crystal  symmetry  functional  effective mass of electrons [m₀]
TcP2O7  P2_1  r2SCAN meta-GGA  6.90